| compound | system | method | remark | result |
|---|---|---|---|---|
| the gas-phase dissociative ionization e⁻ + SiF2(NH2) → SiF2⁺ + NH2 + 2 e⁻ | - | ωB97M-V//ωB97X-D3(BJ) | not checked against measurements | thermodynamic threshold energy at 0 K 13.17 eV |
| 3C-silver | O hopping between interstitial positions, path: the lowest for long-range travel | PBEsol | this method missed its lab check | pressure derivative of the migration barrier, dE_m/dP 2.5 Å3; lowest slope of migration energy vs. tensile biaxial strain in the (111) plane among hop orientations -126 meV/%; strain derivative of the migration barrier for biaxial strain in the (111) plane (tensile positive), maximum over orientations 15 meV/%; slope of the hopping barrier versus tensile strain for uniaxial loading along [100] -3 meV/% |
| H_O in a-InGaZnO$_4$ (cooling rate 3 K/ps) | mean over sites | HSE06 | a learned potential made the glass; not checked against measurements | reaction energy (eV/H) for vacancy filling from gaseous H$_2$, empty q = 0, filled q = +1, Fermi level pinned at the CBM, negative = favorable -0.35 eV; reaction energy (eV/H) for vacancy filling from gaseous H$_2$, empty q = +2, filled q = +1, Fermi level pinned at the CBM, negative = favorable -0.68 eV |
| neutral Cl atom interacting with a neutral Sn atom in vacuum | lowest electronic state found, classical scattering by the repulsive part of the potential, by centre-of-mass energy | scalar-relativistic CCSD(T) | not checked against measurements | momentum-transfer cross section at 100 eV 4.34 Å²; momentum-transfer cross section at 300 eV 2.57 Å² |